Calculated properties

## transfer of one hydrogen atom from N₂H₄* to the surface, leaving NH₂NH*, on Ir(211) initially covered with 1.6 Cp rings/nm², cell cross-section 1.82 nm^2
rev-vdW-DF2 results
N-H distance in the transition state (breaking bond): 1.49 Å
magnitude of the transition state's imaginary frequency (rigid slab): 1021 cm-1
net Bader charge on the adsorbate in the transition state: 0.02 e
zero-point correction to the forward barrier: -0.22 eV

## NH₂NH/Ru(0001) precovered with hfac at a density of 1.3 nm⁻², 1.59 nm² cell, hfac: hexafluoroacetylacetonate
optB88-vdW//rev-vdW-DF2 results
remark: the same calculation in rev-vdW-DF2 missed its lab check on clean surfaces
formation energy (against NH3(g) and H2(g)): -0.38 eV

## ZrF₄(100) in the β phase, ligand transfer F* + SiBr4 → Br* + SiFBr3, which hands Br to a top Zr atom (originally bonded to 6 F), 1.54 nm^2 surface supercell
r2SCAN+rVV10 results
remark: this method missed its lab check on barriers
activation barrier (from the adsorbed state): 0.77 eV
transition-state energy (relative to the separated reactants): 0.20 eV
reverse barrier (from the adsorbed products): 0.92 eV
overall barrier (largest rise from any state to a later one, desorption included): 0.77 eV

## amorphous gallium zinc oxide with an atomic Ga:Zn ratio of 1:2, O atom (bonded to 2 Ga and 1 Zn; 2.85 Å from the defect) at interstitial H (charge -1; as H on metal; nearest metals Zn at 1.7 Å, Ga at 1.8 Å, Ga at 2.7 Å, Zn at 2.8 Å and Zn at 3.0 Å)
r2SCAN meta-GGA results
remark: not checked against measurements; a learned potential made the glass; usually not the lowest form at this charge; includes a lasting rearrangement of the glass; without the cell's charged background, about 0.2 eV higher per unit of positive charge; with the core hole its sign may differ
initial-state O 1s binding-energy shift (relative to its element's mean in the defect-free film): -0.09 eV
initial-state O 1s binding-energy shift (relative to the same atom without the defect): -0.10 eV

## monoclinic O₂Zr, oxygen-site arsenic, O site, CN = 3 (Zr), d_avg = 2.09 Å, M = 1 μB (q = 0), 0 μB (q = -1)
HSE06 hybrid DFT results
remark: it has rearranged away from the named sites; one charge is never the lowest (negative U); such values missed their lab check
relaxation energy (charge 0, from the geometry of charge -1): 0.89 eV
Huang Rhys factor (charge 0, from the geometry of charge -1): 22
effective phonon energy (charge 0, along the 0/-1 configuration coordinate): 32 meV
relaxation energy (charge -1, from the geometry of charge 0): 0.91 eV
Huang Rhys factor (charge -1, from the geometry of charge 0): 22
effective phonon energy (charge -1, along the 0/-1 configuration coordinate): 34 meV

## Ga-doped, O-deficient tetragonal ZrO₂ (P42/nmc) with Ga on 6.25% of cation sites and compensating vacancies on 1.56% of O sites, polar-phase (111) in-plane lattice, ε∥ = -3%, this phase in its lowest-energy epitaxial orientation, single quasirandom Zr₃₀Ga₂O₆₃ supercell
HSE06 on r2SCAN+rVV10 geometries results
remark: the same calculation in r2SCAN+rVV10 missed its lab check
energy relative to the antipolar Pbca film: -64.7 meV per formula unit

## 3C-CSi, silicon-site iron, spin-polarized, total moment 2 μB at charge state +2 and 1 μB at charge state +1
HISS results
remark: the spin is unsure; such values missed their lab check
relaxation energy (charge +2, from the geometry of charge +1): 0.18 eV
Huang Rhys factor (charge +2, from the geometry of charge +1): 2.2
effective phonon energy (charge +2, along the +2/+1 configuration coordinate): 66 meV
relaxation energy (charge +1, from the geometry of charge +2): 0.19 eV
Huang Rhys factor (charge +1, from the geometry of charge +2): 2.3
effective phonon energy (charge +1, along the +2/+1 configuration coordinate): 69 meV

## sphalerite SeZn, manganese interstitial
HSE06 hybrid DFT results
distance from the Mn atom to its nearest neighbour, Se (charge +1): 2.43 Å

## amorphous HfSiO4, reaction Hf-O + CH3OH → Hf-OCH3 + H-O of one molecule with one Hf-O bond, at one 1.98 Å bond picked for a low transition state, with the attacked Hf bonded to 6 O, and the leaving O to 1 Si and 1 Hf at an angle of 142° to the bond
r2SCAN on r2SCAN+rVV10 geometries results
remark: the same calculation in r2SCAN+rVV10 missed its lab check on reaction energies; a learned potential made the glass; other bonds change too; the search is unsure in glasses with a metal; the attacked bond doesn't fully break
reaction energy (from the free gas and the empty glass, negative if favourable): -0.79 eV

## amorphous indium zinc oxide with an atomic In:Zn ratio of 2:1, In atom (with a share of the trapped electrons; neighbours O at 2.13, 2.18, 2.20 and 2.23 Å; nearest metal In at 2.85 Å; 1.86 Å from the defect) at an O vacancy holding one H (charge -1; as H on metal; the missing O was bonded to 3 In; nearest metals In at 1.9 Å, In at 2.0 Å, In at 2.7 Å, Zn at 3.0 Å and Zn at 3.1 Å)
r2SCAN meta-GGA results
remark: not checked against measurements; a learned potential made the glass; it may ionize in a larger cell; metals trap two of the electrons, and in HSE06 such forms are almost never as stable as charge +1; without the cell's charged background, about 0.2 eV higher per unit of positive charge; with the core hole its sign may differ
initial-state In 1s binding-energy shift (relative to its element's mean in the defect-free film): 0.10 eV
initial-state In 1s binding-energy shift (relative to the same atom without the defect): 0.46 eV

## gaseous IrO2(OH), name: hydroxodioxoiridium
binary-encounter-Bethe (BEB) theory on G0W0 levels//ωB97X-D3(BJ) results
remark: not checked against measurements
electron-impact ionization rate coefficient (Maxwellian electrons, kT = 2 eV): 1.4e-16 m³/s
electron-impact ionization rate coefficient (Maxwellian electrons, kT = 3 eV): 1.4e-15 m³/s
electron-impact ionization rate coefficient (Maxwellian electrons, kT = 5 eV): 1e-14 m³/s
electron-impact ionization rate coefficient (Maxwellian electrons, kT = 10 eV): 6e-14 m³/s

## aqueous reaction of H₃PO₄ with Sn(OH)₃-NHSn(OH)₃ (a model cluster for the oxidised surface of tin nitride) that breaks the Sn–N bond, microsolvated by 3 extra waters, 1 mol/L etchant, metal binds the entering ligand first
LC-ωPBE-D3(BJ)/SMD//B3LYP-D4 results
remark: this method missed its lab check; includes the metal's uptake of water; the metal may hold too few waters; forms with a further bridge, which can be much lower, were left out
Gibbs energy of the reactant complex relative to the separated reactants (25 °C): -106.7 kJ/mol
Gibbs energy of the first transition state relative to the separated reactants (Sn-O forms and H transfer, 25 °C): -99.3 kJ/mol
Gibbs energy of the product complex relative to the separated reactants (25 °C): -147.4 kJ/mol

## Ti2AlC (space group P63/mmc), Sb migration by the interstitial mechanism
RPBE on r2SCAN geometries results
remark: not checked against measurements
migration barrier (within the (001) plane): 1.33 eV
upper bound on the migration barrier (in all three dimensions): 8.70 eV
solution energy at the highest saddle (against bulk Sb): 1.53 eV

## magnesium- and germanium-codoped wurtzite AlN, with 8.33% and 8.33% of cation sites occupied, respectively, no applied stress, one quasirandom Al₄₀Mg₄Ge₄N₄₈ supercell, single-domain homogeneous reversal by way of the h-BN-type structure
DFT-LDA results
remark: the same calculation in r2SCAN+rVV10 missed its lab check; real films switch at far lower fields
intrinsic coercive field from the path's steepest slope (forward): 27.6 MV/cm
intrinsic coercive field from the path's steepest slope (backward): 27.4 MV/cm

## WF6 adsorbed on GaAs(110), with one OH on each top Ga and one H on each top As, coverage 0.74 per nm², intact
ωB97M-V//r2SCAN+rVV10 results
remark: not checked against measurements; the surface is metastable, as it has a lower form; at best metastable, as a reacted form is lower in r2SCAN+rVV10
adsorption energy (negative if bound): -1.14 eV

## otherwise H-covered Si(001)-2×1, band of the antisymmetric deformation of SiH3 bonded to C (2 modes per cell) at the reacting site after the step Si2H6(g) → SiH3* + SiH3* (at the two atoms of one dimer (bare Si and bare C)), 2.4 nm² cell
r2SCAN+rVV10 results
remark: the product may have lower forms
harmonic wavenumber (intensity-weighted mean): 941 cm-1
harmonic wavenumber with D in place of H: 675 cm-1

## intermediate in the gas-phase ligand-exchange reaction RhF₆ + SiH₂I₂ → RhF₅I + SiH₂FI, S = 3/2, reacting bonds limited to Rh-F (old) and Si-F (new)
r2SCAN-D4//ωB97X-D3(BJ) results
remark: not checked against measurements
enthalpy at 298 K relative to the separated reactants: -161.9 kJ/mol

## m-phase ZrO₂(010) film between TiN(001) contacts with 5.5 added oxygen atoms per square nanometer, added C atom (bonded to 5 Ti at 2.08 to 2.17 Å; in the electrode's outer plane) at C on N's site (in the electrode's outer plane) in a stack
PBEsol ΔSCF on r2SCAN geometries results
remark: atoms' shifts narrowly missed their lab check; one small model of the interface; the oxide's binding energies are probably too high
core-level C 1s binding energy (from the Fermi level, calibrated to one measured line): 282.16 eV

## HfO₄Zr (space group Pc), hafnium-site gold, N↑ − N↓ equivalent to 1 μB at q = -4 and 0 μB at q = -5, higher-lying local minimum at q = -4
DD-r2SCAN results
remark: one charge is never the lowest (negative U); it has rearranged away from the named sites; an unsure charge correction; such barriers missed their lab check, and real ones can be far lower
classical capture barrier from the configuration-coordinate curves (electron capture at charge -4): 0.29 eV
Marcus capture barrier (electron capture at charge -4): 0.31 eV

## AlN (space group P6₃mc), Na interstitial at the c-screw threading dislocation, [0001] Burgers vector, [0001] line, energetically preferred core among those found, defect–defect distance along the line 10.0 Å
r2SCAN meta-GGA results
distance from Na to its nearest atom (in the bulk, charge +1): 2.10 Å
Löwdin charge of Na (in the bulk, charge +1): 0.89 e

## amorphous In-Ga-Zn-O (In:Ga:Zn = 1:4:1), Ga atom (bonded to 5 O; to 6 O without the defect; 1.99 Å from the defect) at an O vacancy (charge 0; the missing O was bonded to 1 In and 3 Ga; nearest metals Ga at 1.5 Å, Ga at 2.0 Å, Ga at 2.4 Å, In at 2.5 Å and Ga at 3.2 Å)
r2SCAN meta-GGA results
remark: such values missed their lab check; a learned potential made the glass
quadrupole coupling C_Q of ⁷¹Ga: -14.4 MHz
field-gradient asymmetry η: 0.61

## glassy Ga₂O₃, O atom (bonded to 3 Ga; 2.73 Å from the defect) at an O vacancy holding one H (charge +1; as H on metal; the missing O was bonded to 3 Ga; nearest metals Ga at 1.6 Å, Ga at 2.8 Å, Ga at 3.0 Å, Ga at 3.1 Å and Ga at 3.3 Å)
r2SCAN meta-GGA results
remark: such values missed their lab check; a learned potential made the glass
quadrupole coupling C_Q of ¹⁷O: 5.05 MHz
field-gradient asymmetry η: 0.54

## zinc-blende CdTe, cadmium-site indium, charge +1, atom: Cd with 4 Te at 2.83 to 2.89 Å, 4.7 Å from the defect
HSE06 ΔSCF on r2SCAN geometries results
remark: such values missed their lab check, which had only other elements
core-level Cd 3d binding-energy shift (relative to the perfect crystal): 0.30 eV

## Al₃Ru₂ (space group I4/mmm), ruthenium-site calcium
RPBE on r2SCAN geometries results
remark: not checked against measurements
solution energy (against bulk Ca and bulk Ru): 3.51 eV

## 2H-MoS₂, sulfur-site nitrogen, 2H polytype, at the measured lattice, charge -1, C3v symmetry, local vibrational mode: the 2nd highest of 3, 2-fold degenerate
RPBE results
harmonic wavenumber: 539 cm-1

## rearranged form of fluorinated monoclinic HfO2(-111), with F, after adsorbing 6.1 HF per nm², removal of one surface atom as HfF4(g), 1.31 nm² cell
r2SCAN+rVV10 results
remark: not checked against measurements; a rebuilt layer, which a real surface needn't reach; an upper bound
removal energy (at the easiest site found, with any ligands taken from the surface): 2.58 eV

## H-covered Nb(110) at a coverage of 3.3 H atoms/nm², starting from the clean surface, removal of one surface atom as Nb(g), 0.92 nm^2 surface supercell
rev-vdW-DF2//r2SCAN+rVV10 results
remark: not checked against measurements; an upper bound
removal energy (at the easiest site found, with any ligands taken from the surface): 8.67 eV

## uncovered hexagonal La₂O₃(0001), band of the C-H stretch of CH3 bonded to N (the 2nd highest in wavenumber of 3 such; one mode per cell) at the reacting site after the step SiMe3(NMe2) → SiMe3* + NMe2*, supercell cross-section 1.2 nm²
rev-vdW-DF2 results
remark: not checked against measurements; the product may have lower forms
infrared intensity (per cell, field normal to the surface): 0.7 km/mol

## a single Ag adatom at a close-packed step of Au(100)
transition-state theory on r2SCAN+rVV10 results
remark: this method missed its lab check on barriers
rate per path of descending the step by a hop (25 °C): 0.20 s⁻¹
rate per path of descending the step by a hop (100 °C): 88 s⁻¹
rate per path of descending the step by a hop (250 °C): 90000 s⁻¹
rate per path of descending the step by a hop (400 °C): 4.2e+06 s⁻¹

## Al-doped monoclinic ZrO₂ (P21/c) with Al on 12.5% of cation sites and charge-compensating vacancies on 3.12% of O sites, polar-phase (001) in-plane lattice, ε∥ = -2%, this phase in its lowest-energy epitaxial orientation, single quasirandom Zr₂₈Al₄O₆₂ supercell
r2SCAN+rVV10 results
effective coordination number of Al: 5.5
mean bond length of Al: 1.911 Å
effective coordination number of Zr: 6.4
mean bond length of Zr: 2.114 Å
effective coordination number of O: 3.2
mean bond length of O: 2.081 Å

## amorphous gallium zinc oxide with an atomic Ga:Zn ratio of 1:5, O atom (neighbours Ga at 1.83 Å (which has 4 O), Zn at 1.90 Å (4 O), Zn at 2.09 Å (3 O); 2.58 Å from the defect) at an O vacancy with one H 2.1 Å away (charge -1; as H on metal; the missing O was bonded to 1 Ga and 2 Zn; the metals nearest to the vacant site are Ga at 1.4 Å, Zn at 1.7 Å, Zn at 1.7 Å, Zn at 2.9 Å and Ga at 3.2 Å)
LAK on r2SCAN geometries results
remark: such values missed their lab check; a learned potential made the glass; metals trap two of the electrons, and in HSE06 such forms are almost never as stable as charge +1
quadrupole coupling C_Q of ¹⁷O: 4.19 MHz
field-gradient asymmetry η: 0.75

## scission of surface-bound CH₃OH into surface-bound CH₃ and OH on Mo(110) predosed with O to 10.7 atoms/nm², cell cross-section 1.12 nm^2
RPBE//rev-vdW-DF2 results
remark: not checked against measurements; the layer has a lower arrangement that the search missed
reaction energy (each species adsorbed separately): -1.00 eV